{"compound": "chalcopyrite ZnGeAs2", "space_group": "I-42d", "system": "Pd substituting for Zn, 25% Pd", "method": "PBEsol", "theoretical energy separation between the highest filled and lowest empty states [eV]": 0.000}
{"compound": "Hf1 Zn2 Zr1", "space_group": "P4/mmm, #123", "system": "neutral hafnium monovacancy, 32-atom cell", "method": "HSE06", "theoretical energy separation between the highest filled and lowest empty states [eV]": 0.000}
{"compound": "Ge2 La6 Se3 Si1", "space_group": "C2/m, #12", "method": "PBEsol", "theoretical energy separation between the highest filled and lowest empty states [eV]": 0.000}
{"compound": "Hg5 S2 Te3", "space_group": "I4̄m2, #119", "system": "iodine replacing sulfur, 1 in 10", "method": "PBEsol", "remark": "doubtful: it relaxed to a cell whose proportions differ from the given one's by over 8%", "theoretical energy separation between the highest filled and lowest empty states [eV]": 0.000}
{"compound": "O4 V2 Zn1", "space_group": "R3m, #160", "measured": "O4 V2 Zn1 (Fd-3m): ordered moment = 0.8 μB (for V)", "method": "r²SCAN50", "theoretical energy separation between the highest filled and lowest empty states [eV]": 7.154, "max. atomic spin moment ms [Bohr magnetons]": 1.694}
{"compound": "V3GaO8", "space_group": "P1", "method": "HISS", "theoretical energy separation between the highest filled and lowest empty states [eV]": 1.743, "max. atomic spin moment ms [Bohr magnetons]": 0.815}
{"compound": "As1 Au1 Ca1", "space_group": "P6₃mc, #186", "system": "neutral calcium monovacancy, 24-atom cell", "method": "HSE06", "theoretical energy separation between the highest filled and lowest empty states [eV]": 0.000}
{"compound": "Cd2 Hg1 Se3", "space_group": "R3, #146", "method": "LDA", "theoretical energy separation between the highest filled and lowest empty states [eV]": 0.000}